DFT results

HfZn3 (Pm-3m, no. 221); RPA@r2SCAN; E_form: -0.2 eV per atom
LiTl4F5 (I4/m, no. 87); DFT-r2SCAN; E_form: -2.1 eV per atom
SrMg2Y (P4/mmm, no. 123); DFT-r2SCAN; E_form: -0.1 eV per atom
Cd3ZnSeTe3 (R3m); r2SCAN+D3(BJ); E_form: -0.6 eV per atom
SrLaAg2Si2 (P-3m1, no. 164); DFT-PBEsol; E_form: -0.5 eV per atom
LaBiAl2O6 (I4mm, no. 107); r2SCAN+D3(BJ)-ATM; E_form: -3.0 eV per atom
Ca3Ta2O8 (R-3m, no. 166); DFT (LDA) (remark: doubtful: it includes the strain energy of another functional's geometry); E_form: -3.2 eV per atom
ordered PtSi0.25Ge0.75 (Cm, no. 8); AM05 (remark: doubtful: it includes the strain energy of another functional's geometry); E_form: -0.4 eV per atom
ordered K1.5Rb0.5GeAs2 (Cm, no. 8); DFT-HSE06; E_form: -0.5 eV per atom
Ca2Fe2OS2F2 (I4/mmm, no. 139); DFT-r2SCAN; E_form: -2.3 eV per atom
BaAgSn (P4/nmm, no. 129); PET-OMat-S (machine-learned potential); E_form: -0.5 eV per atom
IrRh5Ni3 (P31m, no. 157); PET-OMat-S (machine-learned potential); E_form: 0.0 eV per atom
Ag3Pd5Ni2 (Pm, no. 6); DFT-HSE06 (remark: doubtful); E_form: -0.1 eV per atom
Na2CuTaS4 (I-42m, no. 121); DFT-PBEsol; E_form: -0.9 eV per atom
ordered Na2SnSe1.5S0.5Te (P1, no. 1); DFT-r2SCAN; E_form: -0.8 eV per atom
Li3Ag2AuF6 (C2/m); DFT-r2SCAN; E_form: -2.1 eV per atom
ordered SrZnGe0.5Sn0.5 (P-6m2, no. 187); AM05+SOC (remark: doubtful: it includes the strain energy of another functional's geometry); E_form: -0.5 eV per atom
PbSbO2I (P21/m); DFT-PBEsol; E_form: -1.2 eV per atom
SnGe9 (I-4m2); optPBE-vdW; E_form: 0.0 eV per atom
Sc4GaAl3N8 (R3m); DFT-PBEsol; E_form: -1.5 eV per atom
Mg2ZnO3 (Immm, no. 71); r2SCAN+D3(BJ); E_form: -2.6 eV per atom
NbTi3C2Si2 (Pmm2, no. 25); SOGGA; E_form: -0.3 eV per atom
PbGe3 (Cmcm, no. 63); DFT-PBEsol; E_form: 0.2 eV per atom
Ca2RuZn6 (P-3m1, no. 164); DFT-HSE06; E_form: -0.2 eV per atom
LaYCo2Ge2Si4 (Amm2, no. 38); DFT-r2SCAN; E_form: -0.6 eV per atom
WNiPt3 (Cm); DFT-PBEsol; E_form: -0.3 eV per atom
Pb3SnSe4 (R-3m, no. 166); PET-MAD-S 1.6 (machine-learned potential); E_form: -0.6 eV per atom
BaGaPO (P3m1, no. 156); MACE-MPA-0 (machine-learned potential); E_form: -1.5 eV per atom
HfMo2Se2Te4 (P-6m2, no. 187); r2SCAN+rVV10; E_form: -0.6 eV per atom
In3Al4As7 (R3m, no. 160); vdW-DF-C09 (remark: doubtful: it includes the strain energy of another functional's geometry); E_form: -0.3 eV per atom
Cu5Ni (P4/mmm, no. 123); SevenNet-0 (machine-learned potential); E_form: 0.0 eV per atom
Sn4AsIBr4 (Cm, no. 8); DFT-r2SCAN; E_form: -0.6 eV per atom